DFT results

Hf substituting for Ta (Hf(Ta)) (next to 2 As and 4 P) in Ta₂AsP [Imm2] (1 in 18) was studied in DFT (r2SCAN), where its N(E) within ~0.4 eV of E_F equals 0.191 states/eV per atom. Within DFT-PBE, TaN [P6₃/mmc] is found to have a N(E) within ~0.4 eV of E_F of 0.244 states/eV per atom. P substituting for Se (next to 3 Pt) in HfPtSe4 [P-3m1] (1 in 16) was studied in DFT-PBE, where its N(E) within ~0.4 eV of E_F equals 0.214 states/eV per atom. Au₂Ga₃Ba [P-3m1] was studied in DFT-PBEsol, where its N(E) within ~0.4 eV of E_F equals 0.435 states/eV per atom. GaIn₂Sb₃ [P3m1] was studied in DFT (r2SCAN), where its N(E) within ~0.4 eV of E_F equals 0.056 states/eV per atom. Li substituting for Mg (Li(Mg)) in HfMgB₄ [Pmmm] (1 in 4) was studied in DFT-PBEsol, where its N(E) within ~0.4 eV of E_F equals 0.232 states/eV per atom. Within DFT-PBEsol, NbTaC₂ [R-3m] is found to have a N(E) within ~0.4 eV of E_F of 0.328 states/eV per atom. A neutral Al vacancy defect (Vac(Al)) (site 1 of 6) in Al₁₂NbTa₂Ti [Pmmm] (32-atom cell) was studied in DFT-PBE, where its N(E) within ~0.4 eV of E_F equals 0.369 states/eV per atom. Bi substituting for Te (Bi(Te)) in HfTe₂ [P-3m1] (1 in 18) was studied in optB88-vdW, where its N(E) within ~0.4 eV of E_F equals 0.319 states/eV per atom. Al₆Cu₃IrRu₄ [Amm2] was studied in DFT-PBEsol, where its N(E) within ~0.4 eV of E_F equals 0.499 states/eV per atom. A 2D sheet of ReMoW₂Se₈ was studied in DFT-PBEsol (remark: doubtful), where its N(E) within ~0.4 eV of E_F equals 0.354 states/eV per atom and its spin polarisation near the Fermi level equals 23.38 %. Within DFT-PBEsol, a neutral Ni-on-Fe antisite defect (Ni(Fe)) (next to 6 Fe and 6 Ni) in FeNi [Fmmm] (32-atom cell) is found to have a N(E) within ~0.4 eV of E_F of 0.991 states/eV per atom, a spin polarisation near the Fermi level of -35.72 %, a total spin magnetic moment of the cell of 48.51 μB and a maximum site-projected spin moment of 2.618 μB. Cu₂BaPAs [I4mm] was studied in DFT-PBEsol, where its N(E) within ~0.4 eV of E_F equals 0.457 states/eV per atom. Within DFT (r2SCAN), Zn substituting for Ga (Zn(Ga)) in GaAlNb₆ [Pm-3] (1 in 4) is found to have a N(E) within ~0.4 eV of E_F of 1.174 states/eV per atom. WSi₂ [Immm] (under -0.5% of biaxial strain in the (100) plane) was studied in DFT-PBEsol, where its N(E) within ~0.4 eV of E_F equals 0.124 states/eV per atom. Al substituting for Sn (Al(Sn)) in δ-SnAu [P6₃/mmc] (25% Al) was studied in SCAN, where its N(E) within ~0.4 eV of E_F equals 0.284 states/eV per atom. A neutral Se-on-S antisite (site 2 of 7) in NbW3S7Se [P3m1] (36-atom cell) was studied in DFT-PBE, where its N(E) within ~0.4 eV of E_F equals 0.192 states/eV per atom. Within DFT-PBE, TaKCsCl₆ [I-4m2] (remark: doubtful: the average over energy may be far from the value at the Fermi level itself, and can even change the other way) is found to have a N(E) within ~0.4 eV of E_F of 0.554 states/eV per atom. Within DFT-PBE, S substituting for P (S(P)) in filled skutterudite Fe₄LaP₁₂ (1 in 24) (remark: doubtful) is found to have a N(E) within ~0.4 eV of E_F of 0.173 states/eV per atom. A 2D sheet of TiZrSe₄ was studied in DFT (LDA), where its N(E) within ~0.4 eV of E_F equals 0.207 states/eV per atom. Within DFT-PBEsol, a neutral Ti vacancy (site 1 of 3) in ZrTi5N6 [P-3m1] (48-atom cell) is found to have a N(E) within ~0.4 eV of E_F of 0.362 states/eV per atom. As substituting for Si (As(Si)) (site 3 of 4) in PdPt₃Si₄ [Pm] (1 in 16) was studied in DFT (r2SCAN), where its N(E) within ~0.4 eV of E_F equals 0.250 states/eV per atom. Within DFT-PBE, In substituting for Sn (In(Sn)) in SnGe₉ [R3m] (1 in 4) is found to have a N(E) within ~0.4 eV of E_F of 0.085 states/eV per atom. Nb₂TaN₃ [Amm2] was studied in DFT (r2SCAN), where its N(E) within ~0.4 eV of E_F equals 0.078 states/eV per atom.